Simulation summary

CdGa2O4 (P-42m), +2.4% biaxial strain in the (001) plane by PBEsol => static dielectric constant ε0 8
InAl2N3 (P3m1) by MACE-MPA-0 (machine-learned potential) => average volume per atom 12 Å^3/atom